Simulation summary

Q: What does r2SCAN+rVV10 give for triclinic Bi2O5S (No. 2)?
A: The formation energy from the elements is -1.48 eV per atom.